B3LYP-D4/C-PCM predicts that the second transition state in the aqueous cleavage of the Si-C bond of Si(OH)3-CH2Si(OH)3 (a cluster model of SiC or SiCO) by HF2⁻ (3 further explicit waters, etchant at 1 mol/L, associative path; at this point: Si-C breaks and H transfer) has a Si–C distance to the leaving group of 2.894 angstrom and a magnitude of the imaginary frequency ν‡ of 224 cm⁻¹. LAK on r2SCAN geometries gives a Zn atom (bonded to 4 O; to 5 O without the defect; 2.22 Å from the defect) at an O vacancy (charge +2; the missing O was bonded to 1 In and 3 Zn; nearest metals Zn at 2.0 Å, Zn at 2.2 Å, Zn at 2.5 Å, In at 2.6 Å and In at 3.3 Å) in amorphous In-Zn oxide (In:Zn = 1:5) (remark: such values missed their lab check; a learned potential made the glass) a C_Q (e²qQ/h) of ⁶⁷Zn of 41.2 MHz. HSE06 predicts that the F–B complex (Fᵢ–B_Ge) in zinc-blende Si₀.₅Ge₀.₅ (an ordered alloy, charge -1, spin 1/2, about Cs symmetry, nucleus: F with 1 Si at 1.65 Å, part of the defect, 2.24 Å from the atom with the most spin) (remark: this charge is never the stable one; probably depends on the cell's size; in a test radical the isotropic part was over 25% off the all-electron value) has a smallest-magnitude ¹⁹F HFC tensor principal component of 399 MHz, a principal fluorine-19 hyperfine coupling of intermediate magnitude of 400 MHz, a largest-magnitude ¹⁹F HFC tensor principal component of 462 MHz and a core-polarization contribution to the isotropic ¹⁹F hyperfine constant of -6.62 MHz. LC-ωPBE-D3(BJ)/SMD//B3LYP-D4 gives Hf–O bond cleavage in Hf(OH)₂F-OHf(OH)₃ (a cluster model of HfO₂) by H₂O₂ in aqueous solution with the reagent's O–O bond left intact (3 further explicit waters, etchant at 1 mol/L, a path on which the metal first binds the new group) (remark: this method missed its lab check; includes the metal's uptake of water; the metal may hold too few waters; forms with a further bridge, which can be much lower, were left out) a G(reactant complex) − G(separated reactants) at 25 °C of -91.1 kJ mol⁻¹, a Gibbs energy of activation Δ‡G for TS1 measured from the isolated reactants (formation of the Hf-O bond, 25 °C) of -73.4 kJ mol⁻¹, a relative Gibbs energy of intermediate 1 (bond intact, new group other than H2O on the metal center, 25 °C, separated reactants = 0) of -113.6 kJ mol⁻¹, a G(TS2) − G(separated reactants) for H transfer at 25 °C of -112.3 kJ mol⁻¹, a free energy of intermediate 2, with the bond unbroken and a new non-aqua ligand on the metal centre, relative to the isolated reactants at 25 °C of -127.6 kJ mol⁻¹ and a TS3 free energy referenced to the free reactants (H transfer, 25 °C) of -112.4 kJ mol⁻¹.